Computed values

Crystal	Symmetry	Case	Functional	Remark	Result
B20 CoSi	P213	Au on Co's site	DFT-PBEsol	not checked against measurements	relaxation volume 9.3 Å³; strain derivative of the formation energy under tensile biaxial strain in the (001) plane -171 meV/%; ∂E_form/∂ε for [100] uniaxial loading with free lateral relaxation, tensile strain positive -61 meV/%
amorphous form of InGaZnO4	-	In atom (bonded to 6 O and 1 H; to 6 O without the defect; 2.25 Å from the defect) at an O vacancy holding one H (charge +1; as H on metal; the missing O was bonded to 1 In, 1 Ga and 2 Zn; nearest metals Ga at 2.0 Å, Zn at 2.2 Å, Zn at 2.4 Å, In at 3.0 Å and Ga at 3.1 Å)	HSE06 on r²SCAN geometries	such values missed their lab check, which had only other elements; a learned potential made the glass	C_Q(¹¹⁵In) 155 MHz
clean Ge(001)-(2×1) apart from the reaction site	-	reaction H* + H* → H2(g) (recombinative desorption) at the two atoms of one dimer (Ge-H and Ge-H), in-plane supercell area 2.56 nm²	r²SCAN+rVV10	not checked against measurements; other bonds change too; the surface rearranged as it relaxed	ΔE_rxn (separated products) 1.23 eV; ΔE_rxn (adsorbed products, before desorption) 1.17 eV; desorption energy of the gaseous product 0.06 eV
SiO2 (amorphous, 4.1 surface OH per nm²)	-	surface Si atom (bonded to 3 O, and to N of the adsorbate; 1.7 Å below the adsorbate-free surface's top heavy atom) beside the adsorbed product of the step OH* + aniline → NHPh* + H2O, adsorbed at a surface density of 0.69 × 10¹⁴ per cm²	r²SCAN ΔSCF on r²SCAN+rVV10 geometries	its lab check passed, but had no case like this; one small patch, and a learned potential made the glass; the surface is metastable, as it has a lower form; the product may have lower forms	Si 2p3/2 core-level binding energy (CLBE, from the surface's pre-adsorption vacuum level, aligned to one measured peak) 108.52 eV; Si 2p3/2 chemical shift referenced to the substrate's own Si 2p3/2 line -0.34 eV; initial-state contribution to the substrate-referenced silicon 2p3/2 binding-energy shift -0.24 eV; ΔBE_final(Si 2p3/2) vs. substrate peak -0.10 eV
RuO4 (g) + 4 HCHO (g) = Ru (s) + 4 CO2 (g) + 4 H2 (g)	-	-	optB88-vdW//rev-vdW-DF2	this method missed its lab check, putting depositions too far uphill	ΔE_rxn (electronic) -7.65 eV; free energy change of the reaction at 200 °C, 1 bar of each gas -9.45 eV; free energy change of the reaction at 300 °C, 1 bar of each gas -9.73 eV; free energy change of the reaction at 400 °C, 1 bar of each gas -10.03 eV
the gas-phase reaction Ta(nPr)F4 → TaHF4 + propene	-	-	CCSD(T)//PBE0-D3(BJ)	not checked against measurements	molar enthalpy of reaction, Δ_rH_m, at 298 K 129.5 kJ/mol
orthorhombic Pca2₁ HfO2	-	film orientation (011), biaxial strain -2%, switching mode uniform, path via tetragonal	DFT (LDA)	not checked against measurements	polarisation switching barrier 69.0 meV per formula unit; spontaneous polarisation along c, taken as half the switched charge 60.5 μC/cm²
the aqueous oxidation of the Si-Si bond of SiH3-SiH3 (a cluster model of silicon) by H2O2 with H3O⁺	-	3 further explicit waters, etchant at 1 mol/L, its parts already together, one-step oxidation	r²SCAN-D4/SMD//B3LYP-D4	this method missed its lab check; the change with temperature is unreliable	log10 of the reaction rate per bond in 1/s from the Eyring equation at 80 °C with the preassociated etchant complex at 1 M -0.5